cubic MgSe$_2$ [Pa$\bar{3}$] (on the lattice of MgTe2) was studied in DFT (PBEsol), where its static relative permittivity equals 23.
Within DFT (PBEsol), monoclinic InAl$_3$O$_6$ [C2/m] is found to have a static relative permittivity of 11.